According to r²SCAN+D4, monoclinic ordered InAl0.5Ga0.5MgO4 (Pm, No. 6) (remark: doubtful: it includes the strain energy of another functional's geometry) has an E_mix (ref. InGaMgO4 and InAlMgO4, both R3m) of -0.832 meV atom⁻¹.